BaYCu2O5 (P4/mmm) by r2SCAN meta-GGA → Ba 5d partial density of states at the Fermi level per eV per Ba atom 0.002, Y 4d partial density of states at the Fermi level per eV per Y atom 0.002, Cu 3d partial density of states at the Fermi level per eV per Cu atom 0.078, O 2p partial density of states at the Fermi level per eV per O atom 0.036
Mg2AgZn (#123) by r2SCAN meta-GGA → Ag 4d partial density of states at the Fermi level per eV per Ag atom 0.023, Zn 3d partial density of states at the Fermi level per eV per Zn atom 0.003
HfPtAuZn (#216) by r2SCAN meta-GGA → stiffness coefficient c11 184 GPa, stiffness coefficient c12 165 GPa, stiffness coefficient c44 22.2 GPa
CsSnICl2 (#11) by r2SCAN+rVV10 → DOS effective mass m_d* of the conduction band 1.9 m_e, 300 K effective density of conduction-band states N_C 6.4e+19 cm⁻³, energy difference between the first and second conduction bands 0.06 eV, effective mass of a hole (m*_h) 0.69 m_e, m_dh* 2.6 m_e, valence-band effective DOS at 300 K 1.1e+20 cm⁻³
bøgvadite (Na2Ba2SrAl4F20) by r2SCAN+SOC → magnitude of the valence-band spin splitting 0.00 meV, valence-band spin-splitting strength α_v 0.00 eV Å, energy separation of the spin-split conduction bands 0.00 meV, k-linear conduction-band spin-splitting coefficient 0.00 eV Å
La2Mg4RuPt (#38) by r2SCAN meta-GGA → stiffness coefficient c11 73.4 GPa, stiffness coefficient c12 54.1 GPa, stiffness coefficient c13 35.4 GPa, stiffness coefficient c22 81.4 GPa, stiffness coefficient c23 34.4 GPa, stiffness coefficient c33 99.0 GPa
FePd6 (#12) by r2SCAN meta-GGA → stiffness coefficient c46 -1.1 GPa
VOF (#14) by HSE06 hybrid DFT → computed smallest direct gap 3.93 eV
La7Rh5 (C2/m) by r2SCAN meta-GGA → average Bader charge of La 1.22 e, average Bader charge of Rh -1.70 e
Ba2Fe2N3 (#64) by HSE06 hybrid DFT → computed bandgap 0.00 eV
Na2PtH8 (C2/m) by r2SCAN meta-GGA → E_coh (SOC) 2.67 eV per atom
La5CuTi2O7S5 (#62) by r2SCAN meta-GGA → V_zz(Cu) -0.70 ×10²¹ V/m², Cu quadrupolar asymmetry parameter η_Q 0.14, magnitude of C_Q(Cu) 3.72 MHz, highest-frequency Cu NQR line 1.87 MHz
Sc3S4 (#12) by r2SCAN meta-GGA → shear modulus μ 42.1 GPa, Young's modulus 107 GPa, Poisson's ratio ν 0.27, D_calc 3.04 g/cc, K 76.4 GPa, A^U 0.23
Y2AuAl2 (#12) by r2SCAN meta-GGA → density of states at the Fermi level with spin-orbit coupling 0.51 per eV per atom
Lu(ClO4)3·3H2O (#2) by r2SCAN+rVV10 shifted to the HSE06 gap → refractive index extrapolated to infinite wavelength 1.60, optical dielectric constant 2.56, RI at 589 nm 1.61, Δn(λ → ∞) 0.014, 589 nm birefringence 0.014, V-number 75
TiCo6Ga5 (#65) by r2SCAN meta-GGA → per-atom electron population of the occupied Ti(3d) states 2.9, band center ε_3d − E_F of occupied Ti states -2.63 eV, per-atom electron population of the occupied Co(3d) states 8.0, band center ε_3d − E_F of occupied Co states -2.05 eV, per-atom electron population of the occupied Ga(4s) states 1.1, band center ε_4s − E_F of occupied Ga states -7.77 eV